Computed values

InGaZnO4 (IGZO) (space group P2/m, monoclinic), Os_Ga center, Ga and Zn ordered in rows, charge +2, spin 1/2, about Cs symmetry, nucleus: Ga with 4 O at 1.87 to 1.93 Å, 3.19 Å from the atom with the most spin
functional: DD-PBE0 on HSE06 geometries
remark: the isotropic part lacks core polarization
Fermi contact term for ⁶⁹Ga: -10.3 MHz
anisotropic part (A∥ − a_iso)/2 of the ⁶⁹Ga hyperfine interaction: 0.34 MHz

wurtzite GaN (space group P63mc), O on N's site next to a vacancy of Ga, charge -1, spin 1/2, about C1 symmetry, nucleus: Ga with 4 N at 1.92 to 1.95 Å, 1.92 Å from the atom with the most spin
functional: HSE
remark: the isotropic part lacks core polarization
Fermi contact term for ⁶⁹Ga: -104 MHz
anisotropic part (A∥ − a_iso)/2 of the ⁶⁹Ga hyperfine interaction: 1.05 MHz